Simulation summary

Task: estimate the PBEsol result for the band of the bend of CH bonded to two C and Hf (the 2nd highest in wavenumber of 6 such; 2 modes per cell) at the reacting site before the step O-Hf(C5H5)2Cl* + H2O → O-Hf(C5H5)2(OH)* + HCl (earlier: HfCp2Cl2 binds at O-H and loses Cl as HCl) on α-cristobalite SiO2(101) with 4.9 single silanols per nm² (1.6 nm² cell) (remark: not checked against measurements).
Answer: integrated IR absorption intensity per cell, polarised along the surface normal 0.1 km/mol